Simulation summary

[DFT-PBE] Cu2GaAlS4 in I-4: m_e* = 0.17 m₀
[DFT-PBEsol] ordered PbS₀.₅Se₀.₅ in R3̄m, ε_biax = +3% in the (0001) plane: lowest zone-centre optic mode frequency (negative when imaginary) = 17.13 cm-1
[PET-OMat-S (machine-learned potential)] Ge₇C₅ in R3: C44 = 72.65 GPa, Hill-averaged Poisson ratio = 0.180, empirically estimated Vickers hardness = 14.92 GPa, speed of sound (longitudinal, polycrystalline) = 6.730 km s⁻¹, polycrystalline transverse sound velocity = 4.203 km s⁻¹, θ_D^el = 571.2 K
[DFT-r2SCAN] argutite (germanium dioxide), pressurized to 12 GPa: m_e* = 0.28 m₀